Computed values

Ni(EtCp)2 adsorbed on Ni(111) | rev-vdW-DF2 | shortest bond from adsorbate C to surface Ni: 2.07 Å | longest C-C bond length within the adsorbate: 1.53 Å | longest Ni-C bond length within the adsorbate: 2.32 Å